tetragonal nickel titanium oxide (Ni2TiO4) in P4122, #91 by r²SCAN → max. atomic moment 1.58 Bohr magnetons, net magnetization 0.00 T, ferromagnetic stabilization energy relative to the lowest competing magnetic order -20 meV per magnetic atom
EuInN in Cmcm by r²SCAN → max. atomic moment 6.57 Bohr magnetons, net magnetization 1.42 T, abs((N_↑ − N_↓)/(N_↑ + N_↓)) at E_F 79 %, ferromagnetic stabilization energy relative to the lowest competing magnetic order 22 meV per magnetic atom